* Al3Sc4N7 (R3m): r²SCAN enthalpy of formation -1.79 eV/atom
* Ti2Hf3CN4 (P-6m2): PBEsol enthalpy of formation -1.23 eV/atom
* SnZrS3Se (Cm): HSE06+D3(BJ) enthalpy of formation -1.12 eV/atom
* GaZnAgSe3 (Cm): r²SCAN+D3(BJ) enthalpy of formation -0.60 eV/atom
* GaNb2Ti (P4/mmm): PET-OMat-S (machine-learned potential) enthalpy of formation -0.23 eV/atom
* Bi3AlIn4Sb2 (C2): r²SCAN enthalpy of formation -0.14 eV/atom
* LaPdAs (P63/mmc): PBEsol enthalpy of formation -1.26 eV/atom
* Na4SeS3 (P3m1): r²SCAN enthalpy of formation -1.01 eV/atom
* Be2Si2PSb3 (C2): r²SCAN enthalpy of formation -0.05 eV/atom
* Sr3GeO5 (P-43m): MS1 enthalpy of formation -2.64 eV/atom
* Sn2F3I (Cmcm): r²SCAN enthalpy of formation -1.99 eV/atom
* AuRhMg4 (P4/mmm): WC enthalpy of formation -0.42 eV/atom
* TlKS (P3m1): PBEsol enthalpy of formation -0.71 eV/atom
* AgPtAs (F-43m): r²SCAN enthalpy of formation 0.02 eV/atom
* KGeO3 (P4mm): r²SCAN enthalpy of formation -1.42 eV/atom
* NiZnMg2 (P4/mmm): PBEsol enthalpy of formation -0.08 eV/atom